Within r2SCAN+rVV10, La2Hf2O7(110) (Fd-3m) grown on YNiBi(110) (F-43m) is found to have an interface separation energy of 0.93 J m⁻², a minimum atom–atom distance between film and substrate of 1.99 Å and a dipole potential step across the interface of -1.70 eV.

Within r²SCAN, La0.8Dy0.2O1.5 on top of 4H-SiC (remark: a learned potential made the glass) is found to have a gate insulator density ρ_ins of 6.527 g/cc and an electronic dielectric constant of the gate insulator of 4.232.

Sr2NBr(10-14) (R-3m) grown on Pb2O3(10-1) (P21/c) was studied in r2SCAN+rVV10, where its interface separation energy equals 1.31 J m⁻², its minimum atom–atom distance between film and substrate equals 1.48 Å and its dipole potential step across the interface equals -1.68 eV.

Within r2SCAN+rVV10, Pnma IrSi(101) on Pm-3m LaPd3(100) is found to have an interface separation energy of 3.49 J m⁻², a minimum atom–atom distance between film and substrate of 2.36 Å and a junction contact potential of 0.45 eV.

Within r2SCAN+rVV10, Ru4Si3(001) (Pnma) grown on NbIr3(100) (Pm-3m) is found to have an interface separation energy of 4.99 J m⁻², a minimum atom–atom distance between film and substrate of 2.26 Å and a junction contact potential of -0.54 eV.

CaZrO3(001) (Pnma) grown on Nb(110) (Im-3m) was studied in r2SCAN+rVV10 (remark: this method missed its lab check), where its static dielectric constant ε⊥ of the film perpendicular to its plane equals 28.5.

Within r2SCAN+rVV10, P6/mmm AlB2(0001) on I4/mmm Pt2Si(101) is found to have an interface separation energy of 3.27 J m⁻², a minimum atom–atom distance between film and substrate of 2.32 Å and a junction contact potential of -0.41 eV.

WC on AlN(0001) was studied in r2SCAN with HSE06 band edges (remark: this method failed its lab check), where its n-SBH equals 2.61 eV and its p-SBH equals 2.99 eV.